DFT results

Q: What does r2SCAN give for a random solid solution of Zr0.262Sn0.738O2 [No. 136]?
A: The mixing energy is 14.9 meV/atom, the interaction parameter is 0.232 eV per shared site, the density is 6.45 g/cm³ and the volume above Vegard's law is 0.2 %.

Q: What does r2SCAN give for a random solid solution of Cu2HgGe0.133Sn0.867S4 [No. 121]?
A: The mixing energy is 1.3 meV/atom, the interaction parameter is 0.090 eV per shared site, the density is 5.58 g/cm³ and the volume above Vegard's law is 0.0 %.

Task: estimate the r2SCAN result for a random solid solution of Ti0.75Ru0.25 [No. 194] (remark: The cell didn't keep the structure that is given, since the atoms of one kind of site moved 0.43 Å together, its atoms lie 0.42 Å (rms) from their sites and it was strained by 11%, so its values are those of a distorted form).
Answer: mixing energy -292.2 meV/atom, interaction parameter -1.559 eV per shared site, density 6.45 g/cm³ and volume above Vegard's law -1.2 %

Task: estimate the r2SCAN result for a random alloy of La0.875Sc0.125VO4 [I41/amd].
Answer: mixing energy 16.3 meV/atom, interaction parameter 0.892 eV per shared site, density 4.54 g/cm³ and volume above Vegard's law 0.1 %